crystal; symmetry; case; observed; theory; remark; result
baddeleyite (O₂Zr); -; carbon–hydrogen complex (C_O–Hᵢ), lowest formation energy configuration for each q; -; HSE06 hybrid DFT; "its two charges lie on unlike sites or axes; not checked against measurements"; "transition level above valence band (+1/-1) 2.95 eV; pressure coefficient of the transition level's height above the valence band (+1/-1) 13 meV/GPa; pressure coefficient of the transition level's depth below the conduction band (+1/-1) -17 meV/GPa"
m-HfO₂; -; ruthenium interstitial defect (Ruᵢ), total magnetic moment 0 μB for q = 0 and 1 μB for q = -1, metastable configuration at q = 0; -; r2SCAN meta-GGA; "one charge is never the lowest (negative U); this method missed its lab check"; "transition level above valence band (0/-1) 3.55 eV; transition level below conduction band (0/-1) 1.04 eV"
B-Ta2O5; C2/c; vanadium (V, which isn't a vacancy) on Ta's site; -; HSE06 hybrid DFT; "less sure for a partly filled d or f shell; a charge may not be stable; the host's gap is unsure; this method missed its lab check"; "transition level above valence band (-2/-3) 4.49 eV; transition level below conduction band (-2/-3) 0.27 eV"
bixbyite In₂O₃; Ia-3; silicon–oxygen complex (Si_In–Oᵢ), lowest formation energy configuration for each q; -; r2SCAN meta-GGA; not checked against measurements; "transition level above valence band (+1/-1) 1.46 eV; pressure coefficient of the transition level's height above the valence band (+1/-1) 29 meV/GPa; pressure coefficient of the transition level's depth below the conduction band (+1/-1) 5 meV/GPa"
β-CSi; -; silicon-site beryllium (BeSi), lowest formation energy configuration for each q; CSi (6H, P63mc): defect level above the valence band = 0.4 eV (for Be, acceptor, first level, thermal ionisation); HSE06 hybrid DFT; "the spin is unsure; not checked against measurements"; "transition level above valence band (0/-1) 0.45 eV; pressure coefficient of the transition level's height above the valence band (0/-1) 1 meV/GPa; pressure coefficient of the transition level's depth below the conduction band (0/-1) -3 meV/GPa"
alpha-quartz SiO2; P3221; Cu on Si's site, net spin 4 μB at charge +1 and 3 μB at charge 0; -; r2SCAN meta-GGA; "the same atoms are lower as another defect; one charge would lose its carrier to a band; this method missed its lab check"; "transition level above valence band (+1/0) -0.07 eV; transition level below conduction band (+1/0) 6.68 eV"
Ti atom adsorbed on the surface of a freestanding 1T-ZrS₂ monolayer; -; -; -; r²SCAN+rVV10; such values missed their lab check; "transition level above valence band (0/-1) 1.54 eV; transition level below conduction band (0/-1) 0.00 eV; transition level relative to the vacuum level (0/-1) -5.26 eV; transition level above valence band (-1/-2) 1.82 eV; transition level below conduction band (-1/-2) -0.28 eV; transition level relative to the vacuum level (-1/-2) -4.98 eV"
beta-Si3N4; P63/m; Br on N's site, on the 2c site with 3 Si neighbours at a mean 1.73 Å; -; G0W0@r²SCAN + r²SCAN relaxation energies; "the host's gap may be too narrow; not converged with the cell's size; not checked against measurements"; "transition level above valence band (+2/+1) 2.90 eV; transition level above valence band (+1/0) 3.26 eV"